Relaxed structures from a DFT study of a regular Si-O bond near the interface of amorphous HfO2 on amorphous SiO2

They can include metastable forms and reference structures, such as a clean host or a free molecule. Learned potentials proposed many of the starting structures, and made any amorphous part.

A reaction's end (ClHHf40O150Si35), relaxed in HSE06:
227
Lattice="11 0 0 0 11 0 0 0 24.3671" pbc="T T T"
O 7.02 3.708 0.083
Hf 7.993 7.385 0.114
Si 7.963 2.386 0.182
Hf 3.259 10.773 0.252
O 0.692 8.713 0.477
O 1.122 3.276 0.575
O 6.997 1.28 0.939
Hf 4.291 7.616 0.898
O 9.28 2.822 1.062
Hf 10.557 4.672 1.135
O 6.2 8.06 1.198
O 1.551 0.258 1.285
Hf 10.753 10.339 1.284
O 8.989 8.736 1.385
O 8.689 5.857 1.463
Hf 7.236 10.119 1.478
O 3.928 0.913 1.888
O 3.422 9.31 1.885
O 9.013 0.169 1.961
Hf 2.16 2.109 2.08
O 0.623 5.906 2.289
O 4.167 3.413 2.509
O 3.417 6.744 2.489
Hf 5.624 1.985 2.685
O 5.81 10.825 2.919
O 0.172 1.526 2.966
O 7.359 3.029 2.972
O 0.178 9.124 2.951
Hf 9.235 1.914 3.091
O 9.8 4.159 3.208
Hf 7.875 4.986 3.184
Hf 1.624 7.658 3.254
O 7.531 9.184 3.299
O 1.564 3.533 3.413
Hf 9.315 8.308 3.418
Hf 3.698 10.493 3.515
O 5.958 5.529 3.606
Hf 3.983 5.101 3.66
O 2.516 1.039 3.937
Hf 0.377 5.019 4.318
O 8.313 6.692 4.291
O 8.191 0.619 4.357
O 10.902 7.133 4.421
O 2.733 8.806 4.485
O 5.334 1.715 4.619
O 2.179 6.021 4.602
Hf 6.661 10.154 4.841
Hf 1.098 2.026 4.999
O 9.976 2.375 5.181
O 4.673 10.213 5.222
O 3.877 3.927 5.321
O 9.274 9.099 5.316
O 7.63 4.461 5.411
O 6.149 8.228 5.449
O 4.49 6.332 5.564
Hf 6.552 6.276 5.65
O 0.269 0.211 5.691
O 1.265 3.919 5.815
O 10.169 5.33 6.02
Hf 9.191 0.388 6.089
Hf 4.135 8.409 6.147
Hf 9.845 7.335 6.244
Hf 4.436 2.239 6.33
O 2.418 1.677 6.622
Hf 9.059 3.673 6.553
Hf 2.756 5.193 6.578
O 7.291 10.711 6.682
O 8.045 6.804 7.043
O 0.485 8.089 7.123
O 8.379 1.885 7.163
Hf 0.827 10.129 7.231
O 2.772 9.735 7.381
O 4.864 0.616 7.54
O 3.181 7.05 7.453
O 5.91 2.942 7.559
O 9.813 10.343 7.763
O 3.424 3.717 7.944
O 5.086 8.784 7.911
O 0.037 3.083 8.018
O 1.269 5.559 8
O 5.837 5.827 8.114
Hf 6.75 1.056 8.207
Hf 1.847 2.277 8.515
O 8.813 4.295 8.481
O 0.886 0.5 8.699
Hf 1.705 7.459 8.775
Hf 7.8 6.089 8.954
Hf 4.021 10.373 8.963
Hf 5.12 4.059 9.242
Hf 10.844 4.676 9.21
O 9.821 6.567 9.176
Hf 4.929 7.415 9.367
O 6.099 10.532 9.548
O 8.437 1.124 9.635
O 3.311 1.264 9.563
O 0.45 8.975 9.585
O 3.216 8.523 9.69
Hf 10.112 10.849 9.741
O 6.974 7.687 9.787
O 5.994 2.259 10.009
O 3.828 5.83 9.953
O 6.89 4.678 10.185
O 1.397 3.558 10.277
O 1.074 6.285 10.44
Hf 8.002 2.958 10.515
O 9.093 9.315 10.683
Hf 10.435 7.699 10.847
O 9.868 3.74 10.86
Hf 7.057 9.481 10.908
O 3.991 3.658 10.992
O 10.841 0.925 11.178
O 5.226 8.434 11.311
Hf 4.195 1.694 11.443
Hf 2.58 5.079 11.432
O 4.02 10.621 11.38
O 8.955 6.585 11.741
Hf 0.275 2.661 11.889
O 7.348 10.905 12.235
Si 4.295 9.332 12.335
O 2.391 1.909 12.417
O 7.916 2.459 12.358
O 0.39 7.748 12.549
O 5.491 1.647 12.905
O 1.004 4.365 12.949
O 7.49 8.267 13.014
O 2.945 8.768 13.021
Si 7.052 1.272 13.063
O 3.342 5.837 13.053
Si 8.477 6.847 13.223
H 8.047 9.01 13.389
O 5.282 9.708 13.591
O 0.334 2.077 13.832
O 5.331 7.274 13.802
O 1.611 10.82 13.83
Si 1.789 1.4 13.875
O 7.733 5.642 13.942
Si 0.14 7.454 14.105
O 9.519 7.544 14.236
Si 4.353 6.085 14.284
Si 6.242 8.592 14.321
Si 2.185 9.415 14.312
O 9.691 4.125 14.385
Si 0.301 4.465 14.467
O 7.541 1.239 14.609
O 5.033 4.634 14.586
O 0.547 6.045 14.721
O 7.447 9.734 14.81
O 0.96 8.566 14.912
O 2.799 1.854 15.025
Si 8.397 4.748 15.15
O 3.227 9.62 15.503
Si 7.908 0.039 15.619
O 3.721 6.545 15.732
O 7.2 3.851 15.772
O 0.787 3.846 15.88
Si 5.585 3.938 15.942
Cl 6.846 7.514 15.972
O 9.472 0.118 16.07
O 4.996 2.456 16.23
O 9.012 5.569 16.398
Si 3.483 1.957 16.485
O 0.531 1.425 16.976
Si 3.501 9.991 17.032
O 7.188 0.108 17.057
Si 1.029 2.967 17.206
O 5.019 4.822 17.194
O 3.33 0.567 17.27
Si 4.168 6.202 17.262
O 5.055 9.732 17.253
Si 10.157 0.686 17.423
O 2.634 2.994 17.395
Si 8.913 5.739 17.995
O 5.123 7.244 18.034
O 2.609 9.087 18.009
Si 6.306 10.256 18.079
O 9.29 1.821 18.209
O 2.867 6.403 18.227
O 7.571 6.426 18.48
O 10.171 6.613 18.48
O 10.377 10.527 18.537
O 0.287 3.464 18.568
O 8.825 4.31 18.71
O 6.989 8.946 18.743
Si 6.443 7.435 18.919
Si 2.626 7.822 19.023
Si 9.782 3.095 19.08
O 5.963 0.237 19.312
O 1.193 7.713 19.701
Si 10.669 7.276 19.858
Si 9.874 10.217 20.052
O 3.676 8.225 20.211
O 9.842 8.618 20.235
O 8.402 10.803 20.336
O 6.041 7.098 20.446
Si 6.952 0.464 20.562
O 9.614 2.843 20.685
O 7.12 2.045 20.78
O 10.476 6.195 21.06
O 10.88 10.927 21.114
Si 4.691 7.496 21.236
Si 8.273 2.814 21.605
O 3.86 6.227 21.775
O 6.247 10.828 21.859
O 7.721 4.285 21.975
O 5.243 8.462 22.434
Si 0.388 0.341 22.582
O 0.947 1.878 22.582
Si 10.632 6.604 22.624
O 0.998 7.536 22.566
O 5.148 4.192 22.727
O 2.537 4.102 22.82
Si 3.826 5.104 22.943
O 1.69 10.3 22.92
O 8.463 2.036 23.034
Si 6.06 9.743 23.005
Si 6.646 4.619 23.147
O 9.374 7.452 23.114
Si 1.893 2.801 23.534
Si 1.536 8.703 23.502
O 6.745 6.151 23.556
O 10.758 5.375 23.68
O 10.394 0.029 23.784
O 7.442 9.377 23.774
O 3.106 8.639 23.895
O 3.012 1.807 24.152
O 5.215 10.38 24.245
O 3.892 5.901 24.337
